DFT results

crystal  symmetry  case  functional  result
trigonal ordered Ge1.5Si1.5C  P3m1, #156  neutral V_Si (site 1 of 3), 32-atom supercell  GGA-PBE  N(E) within ~0.4 eV of EF 0.188 states/eV per atom
monoclinic Cl6 Mg2 Zn1  C2/m, #12  2D sheet, 1L  DFT-LDA  ionisation energy 8.36 eV
W2MoSi6  C2/m  (100) surface, 11.8 Å film  GGA-PBE  specific surface energy 2.43 J/m²
orthorhombic titanium monosilicide  Cmmm, #65  (100) facet, slab thickness = 5.4 Å  r2SCAN meta-GGA  N(E) within ~0.2 eV of EF 0.821 states/eV per atom
Br2 Ga1 Ni1 S2  -  2D sheet  r2SCAN meta-GGA  N(E) within ~0.4 eV of EF 0.312 states/eV per atom; spin polarization near EF 40.70 %; largest local magnetic moment (spin contribution) 0.222 Bohr magnetons
barium monosilicide  -  slab cut parallel to the (100) plane, approximately 7 Å thick  GGA-PBEsol  cell parameter a 4.082 Å; b lattice parameter 11.89 Å; mean nearest-neighbour distance 2.872 Å; thickness d from the bottommost to the topmost atom 4.784 Å
Al2AsSb  R3m  -  DFT-LDA  transverse elastic wave velocity in the polycrystal 2.903 km s⁻¹; Debye temperature from elastic constants 327.7 K
hexagonal Hf1 N2 W1  P-6, #174  -  GGA-PBE  N(E) within ~0.4 eV of EF 0.127 states/eV per atom